VMo2Cr (space group #129) | r²SCAN | volume: 14.5 A^3/atom
Sn3Ge2 (space group #166) | r²SCAN | volume: 30.1 A^3/atom